First-principles data

Calculations on tetragonal As4Pt4Ti3 (I-42m, no. 121) with DFT-r2SCAN yield an electron effective mass m* of 0.81 mₑ.

With r2SCAN+rVV10, we obtain for C4H6N2OS (P212121) an electron effective mass m* of 5.00 mₑ.

With r2SCAN+rVV10, we obtain for rhombohedral INbSe (R3m, no. 160) an electron effective mass m* of 3.80 mₑ.

Calculations on tetragonal CuNa2NbS4 (P-42m, no. 111) with r2SCAN+rVV10 yield an electron effective mass m* of 1.90 mₑ.

With DFT-r2SCAN, we obtain for monoclinic BS3Tl (Cc, no. 9) an electron effective mass m* of 0.51 mₑ.

Calculations on orthorhombic AgCl4CuK2 (Imma, no. 74) with r2SCAN+rVV10 yield an electron effective mass m* of 0.46 mₑ.

Calculations on orthorhombic Mg2O8PaPu (Cmmm, no. 65) with DFT-r2SCAN yield an electron effective mass m* of 11.00 mₑ.

With DFT-r2SCAN, we obtain for monoclinic K3O6SbSr2 (C2/m, no. 12) an electron effective mass m* of 0.44 mₑ.

Calculations on tetragonal Cr2O8PaTi (I-4m2, no. 119) with r2SCAN+U yield an electron effective mass m* of 1.20 mₑ.

Calculations on orthorhombic AlBiO3 (Pcca, no. 54) with DFT-r2SCAN yield an electron effective mass m* of 0.40 mₑ.

Calculations on monoclinic AuLi2NpO6 (C2/m, no. 12) with DFT-r2SCAN yield an electron effective mass m* of 4.30 mₑ.

Calculations on Cs2HfIBr5 (I4mm) with r2SCAN+rVV10 yield an electron effective mass m* of 1.60 mₑ.

With DFT-r2SCAN, we obtain for Y3CoAlS7 (P63) an electron effective mass m* of 7.90 mₑ.

With r2SCAN+rVV10, we obtain for trigonal Cl6InMgRb (P312, no. 149) an electron effective mass m* of 0.88 mₑ.

With DFT-r2SCAN, we obtain for monoclinic O6Pb2TeTl2 (C2/m, no. 12) an electron effective mass m* of 0.70 mₑ.

Calculations on triclinic C20H18Cl4N8Pd2 (P-1, no. 2) with r2SCAN+rVV10 yield an electron effective mass m* of 13.00 mₑ.